First-principles data

When a parallel bilayer of GaSe-type InS on ZrSe2 in AbC AbbA stacking (sites lettered from the bottom, anions in capitals, strained to a common lattice) is calculated with HSE06-D3(BJ) on r2SCAN+rVV10 geometries (remark: not checked against measurements), the electrostatic potential step (vacuum above minus below) is -14.3 mV. When F_O–N_O in monoclinic ZrO2 (space group P2_1/c, No. 14) (charge +1, spin 1/2, on the O site with 3 Zr at a mean 2.09 Å and the O site with 3 Zr at a mean 2.09 Å, about C1 symmetry, nucleus: O with 3 Zr at 2.06 to 2.15 Å, 2.87 Å from the atom with the most spin) is calculated with DD-PBE0 on HSE06 geometries (remark: this charge is never the stable one; the sign means little, as η is near 1), the quadrupole coupling eQVzz/h of ¹⁷O is -0.46 MHz. We ran HSE06-D3(BJ)//r2SCAN+rVV10 on the reaction O-H* + WF6 → O-WF5* + HF (first ligand exchange) on β-Si3N4(0001) surface with 6.0 OH/nm² and 6.0 NH/nm² (1.50 nm² cell) (remark: one edge is a state of the slab's back) and found that its calculated gap of the thin slab with its surface states (before the step) is 5.02 eV, its highest occupied level of the slab (before the step, relative to vacuum) is -7.26 eV, its lowest unoccupied level of the slab (before the step, relative to vacuum) is -2.24 eV, its calculated gap of the thin slab with its surface states (at the transition state) is 1.97 eV, its calculated gap of the thin slab with its surface states (after the step, with any gaseous product gone) is 2.39 eV and its highest occupied level of the slab (after the step, with any gaseous product gone, relative to vacuum) is -7.41 eV. We ran RPBE//r2SCAN+rVV10 on the etch step (*Si)SiCl3 + Cl(g) → *Si• + SiCl4(g) (Cl• breaking the last Si-Si back bond; once the site has reacted with 2 HCl) on H-terminated Si(100)-(2×1), one H per dimer atom (1.18 nm² cell) (remark: r2SCAN+rVV10 missed its lab check on barriers; a barrierless path may exist; semilocal DFT tends to lower or remove radicals' barriers; the path was followed in a higher electronic state; without the halogen atom's spin-orbit coupling) and found that its transition-state energy (relative to the separated reactants) is 0.14 eV. When an In atom (neighbours O at 2.11, 2.20, 2.20 and 2.23 Å; H at 1.80 Å; nearest metal In at 3.14 Å; 1.8 Å from the defect) at an O vacancy holding one H (charge +1; as H on metal; the missing O was bonded to 3 In and 1 Zn; nearest metals In at 2.3 Å, In at 2.4 Å, In at 2.4 Å, Zn at 2.7 Å and In at 2.9 Å) in amorphous indium zinc oxide with an atomic In:Zn ratio of 2:1 is calculated with DFT-r2SCAN (remark: such values missed their lab check, which had only other elements; a learned potential made the glass; the structure isn't a minimum in HSE06; includes a lasting rearrangement of the glass), the quadrupole coupling C_Q of ¹¹⁵In is -233 MHz and the field-gradient asymmetry η is 0.31. When the transition state of the gas-phase silylation Ni(tmeda)Cl2 + SiH4 → Ni(tmeda)(SiH3)Cl + HCl (singlet path; tmeda: tetramethylethylenediamine) is calculated with ωB97X-D3(BJ), the magnitude of the imaginary frequency is 565 cm-1, the Ni-H distance (additional bond between the two reactants) is 1.54 Å, the Ni-H Mayer bond order (additional bond between the two reactants) is 0.36, the Cl-Si distance (additional bond between the two reactants) is 2.74 Å, the Cl-Si Mayer bond order (additional bond between the two reactants) is 0.20 and the total Hirshfeld charge on the first reactant's atoms is 0.01 e. When the reaction Y-O + HCl → Y-Cl + H-O of one molecule with one Y-O bond in amorphous Y2O3 (at one 2.19 Å bond picked for a low transition state, with the attacked Y bonded to 6 O, and the leaving O to 3 Y at angles of 113° and 124° to the bond, before the molecule comes) is calculated with r2SCAN+rVV10 (remark: a learned potential made the glass), the Bader charge of the attacked Y is 2.19 e and the Bader charge of the leaving O is -1.46 e. We ran harmonic transition-state theory on optB88-vdW//rev-vdW-DF2 on the reaction Ru(C6H6)(tmm)* → Ru(cyclo[CCHCHCHCHCH])(tmm)* + H* on Ru(0001) precovered with 7.5 NH per nm² (1.59 nm² cell, tmm: trimethylenemethane) (remark: the same calculation in rev-vdW-DF2 missed its lab check on clean surfaces' barriers; the layer has a lower arrangement that the search missed; the barrier may be too high, as the path starts above the reactants' lowest state; may be too fast, as any rise to the separated fragments isn't counted) and found that its log10 of the forward rate constant in s⁻¹ (200 °C) is 7.7, its log10 of the forward rate constant in s⁻¹ (300 °C) is 8.7 and its log10 of the forward rate constant in s⁻¹ (400 °C) is 9.3.